Computed values

monoclinic ordered In0.5Ga1.5O3 in Cm, Sn_In, at the defect's most favorable μ limit / r²SCAN with HSE06 band edges (remark: The perfect crystal gains by a distortion that a defect or a carrier set off in another calculation, so it is probably unstable at 0 K, and these numbers are for the undistorted form) / formation energy with Fermi level in mid gap -1.57 eV
orthorhombic KF·2H2O in Pmc2_1, V_H, 2b site (0.5, 0.27, 0.71), under growth conditions most favorable to the defect / r²SCAN+rVV10 with HSE06 band edges / formation energy with Fermi level in mid gap 1.87 eV